Simulation summary

AlBP2 [Cm]; PBE0; calculated energy band gap 2.67 eV
Sc2SeTe2 [R-3m], 2D slab, layer count 3; LDA (VWN); calculated energy band gap 0.00 eV
(11-20)-oriented Al2NP surface [R3m], film thickness 6.9 Å; HSE06 hybrid DFT; calculated energy band gap 2.23 eV
(001)-oriented monoclinic hafnium dioxide surface, film thickness 10.5 Å; SCAN (remark: doubtful: the cells may differ in a second way, such as a distortion that only some of them made, so their differences needn't come from the stated change); calculated energy band gap 4.61 eV; vs lab value: bulk HfO2 (monoclinic, P21/c): band gap = 5.8 eV